Computed values

formula, space group, case, theory, result
KN2H6Br, "C2/c, No. 15", -, DFT-HSE06, computed electronic band gap of a single layer 5.37 eV
TaGaSrO5, "C2/c, No. 15", "Ti_Ta, at the allowed chemical potentials that minimize its formation energy", r²SCAN with HSE06 band edges, ΔHf (EF = E_VBM + Eg/2) 0.47 eV
PbMgCa, "Pnma, No. 62", "(100) facet, terminated by Ca over Mg", DFT-r2SCAN, electron work function 2.25 eV
C12H10Eu2O16, "P-1, No. 2", "(1-10) facet, terminated by H over a half-occupied layer of O and H, from the bulk band edges", DFT-HSE06, VBM depth below vacuum 7.89 eV